Q: What does GGA-PBEsol give for ordered Cu4Sn0.5Si0.5 [#83]?
A: The max. Γ phonon freq. (computed cell) is 287.3 1/cm and the Cu4Si–Cu4Sn mixing energy (I4/m endmembers as reference) is 5.578 meV/atom.

Q: What does GGA-PBEsol give for beta-gallium mononitride?
A: The max. Γ phonon freq. (computed cell) is 668.9 1/cm.